{"formula": "(101) NiRh4 surface", "sg": "I4/m", "case": "slab thickness = 9.4 Å", "xc": "HSE", "work function φ [eV]": 4.52}
{"formula": "In2CuAsS2", "sg": "I-4m2", "xc": "HSE", "theoretical minimum direct band gap [eV]": 0.635}
{"formula": "AlPS3Se", "sg": "P1", "case": "Co substituting for Al, 1 in 6", "xc": "r2SCAN+rVV10", "total magnetization of the cell [μB]": 4, "maximum spin magnetic moment on a single atom [μB]": 2.446}
{"formula": "(11-20) TiW2SiC4 surface", "sg": "P3m1", "case": "slab thickness = 6.4 Å", "xc": "r²SCAN", "remark": "doubtful: the cells may differ in a second way, such as a distortion that only some of them made, so their differences needn't come from the stated change", "work function φ [eV]": 4.51}
{"formula": "AgBrCl", "sg": "P21/m", "case": "sheet, 2 layers", "xc": "LDA", "work function φ [eV]": 6.71}
{"formula": "ScYN2", "sg": "I4_1/amd", "xc": "HSE", "enthalpy of formation [eV per atom]": -1.90}
{"formula": "InGeTe3", "sg": "R-3", "case": "sheet, 1 layer", "xc": "MACE-MPA-0+D3(BJ) (machine-learned potential)", "energy of cleavage [J/m²]": 0.43}
{"formula": "(001) Cu4Au5 surface", "sg": "I4/mmm", "case": "slab thickness = 7.3 Å", "xc": "r2SCAN+SOC", "work function φ [eV]": 4.70}
{"formula": "Co5PtAl2", "sg": "Amm2", "xc": "GGA-PBEsol", "magnetization M [μ_B/atom]": 0.80}
{"formula": "Ni6SiS2", "sg": "I4mm", "xc": "GGA-PBEsol", "single-crystal elastic constant C33 [GPa]": 284.4, "single-crystal elastic constant C44 [GPa]": 71.53, "Voigt-Reuss-Hill Poisson ratio ν_VRH": 0.317, "longitudinal wave speed c_L in a polycrystal [km/s]": 6.196, "isotropic aggregate V_S [km/s]": 3.209, "θ_D from the mean sound velocity [K]": 470.3}
{"formula": "HgCaI2", "sg": "R-3m", "xc": "LDA", "hole effective mass (harmonic mean over directions) [m_e]": 2.383}
{"formula": "(101) Fe2RuZr3 surface", "sg": "P4/mmm", "case": "slab thickness = 9.0 Å", "xc": "HISS", "theoretical bandgap [eV]": 0.00}
{"formula": "Ga4SrBaO8", "sg": "Imm2", "case": "point defect V_O^{0} (site 1 of 3), 28-atom supercell, referenced to the pure elements", "xc": "GGA-PBEsol", "E_form [eV]": 3.93}
{"formula": "CdO", "case": "(110) thin film, thickness ~11 Å, Hg replacing the outermost Cd atoms", "xc": "r²SCAN", "work function φ [eV]": 5.28}
{"formula": "In2Pd9Y", "sg": "P4/mmm", "case": "point defect Y_In^{0}, 24-atom supercell, referenced to the pure elements", "xc": "PET-OMat-S (machine-learned potential)", "E_form [eV]": -1.59}
{"formula": "RhCu2", "sg": "P-3m1", "case": "(0001) surface, 6.3 Å film", "xc": "HSE", "remark": "doubtful: it includes the strain energy of another functional's geometry", "E_surf [J/m²]": 1.52}
{"formula": "Mn3B4", "sg": "Immm", "case": "(100) surface, 4.4 Å film", "xc": "GGA-PBEsol", "remark": "doubtful", "average distance from each atom to its closest neighbor [Å]": 1.889, "film thickness t from the outermost nuclear positions [Å]": 3.092, "shortest interatomic distance [Å]": 1.694}
{"formula": "IrRuMo3W3", "sg": "R3", "case": "point defect Pt_Ir, 1 out of 4", "xc": "GGA-PBEsol", "electronic DOS in a window of about ±0.4 eV centered on the Fermi energy [states/eV per atom]": 1.006}
{"formula": "Li14P2N6O3", "sg": "P-3", "case": "point defect V_N^{0}, calculated in a cell of 25 atoms", "xc": "r²SCAN", "total magnetization of the cell [μB]": 1, "maximum spin magnetic moment on a single atom [μB]": 0.066}
{"formula": "(11-20) Ni2PdPt surface", "sg": "R-3m", "case": "slab thickness = 6.7 Å", "xc": "PBEsol+DMFT", "theoretical bandgap [eV]": 0.00}
{"formula": "(001) CoI2O6 surface", "sg": "P2_1", "case": "slab thickness = 9.3 Å", "xc": "r2SCAN+rVV10", "remark": "doubtful: it includes the strain energy of another functional's geometry", "E_surf [J/m²]": 0.74}
{"formula": "Ta4NbVN6", "sg": "P-6", "case": "neutral V-on-Ta antisite (site 3 of 3), 36-atom cell, from the pure elements", "xc": "GGA-PBEsol", "E_form [eV]": 0.75}
{"formula": "PbGe5SSe5", "sg": "Pm", "xc": "r²SCAN", "lattice parameter a [Å]": 6.871, "unit-cell parameter b [Å]": 3.951, "c [Å]": 10.77, "density ρ [g/cm3]": 5.663, "average distance from each atom to its closest neighbor [Å]": 2.626, "avg. distance from Pb to its 6 NNs [Å]": 3.063}
{"formula": "TlCdZnAgS4", "sg": "I-4", "xc": "GGA-PBEsol", "shear modulus (VRH average) [GPa]": 18.73, "VRH Young's modulus [GPa]": 51.17, "Γ-point frequency of the computational cell's topmost phonon branch [cm^-1]": 300.5, "mixing enthalpy with respect to I-42m AgCd2TlS4 and I-42m AgZn2TlS4 [meV/atom]": -2.193, "Voigt-Reuss-Hill Poisson ratio ν_VRH": 0.366, "longitudinal wave speed c_L in a polycrystal [km/s]": 4.008}